MgGaAlSe2Te2 (C2)
functional: PBEsol
static ε<sub>r</sub>: 10

I<sub>5</sub>KNa<sub>4</sub> (Immm)
functional: PBEsol
static ε<sub>r</sub>: 8

I<sub>6</sub>LiMg<sub>2</sub>Na (Cm)
functional: r2SCAN
static ε<sub>r</sub>: 7

beta-rubidium silanide
functional: N12
static ε<sub>r</sub>: 7